crystal & case & theory & remark & Zn 2p3/2 binding energy (referenced to the vacuum level of the adsorbate-free surface, calibrated to one measured line) [eV] \\
\hline
amorphous InGaZnO$_4$ with 6.9 OH groups/nm² & surface Zn atom (bonded to 4 O; 1.5 Å below the adsorbate-free surface's top heavy atom) beside the adsorbed product of the step O-H* + O-Mg(C5H5)* → (O)2Mg* + CpH (earlier: MgCp2 binds at O-H and loses Cp as CpH), coverage 0.86 per nm² & PBEsol ΔSCF on r2SCAN+rVV10 geometries & its lab check passed, but had no case like this; one small patch, and a learned potential made the glass; the surface is metastable, as it has a lower form; its calibration, in a metal, may not carry over; the product may have lower forms & 1025.88 \\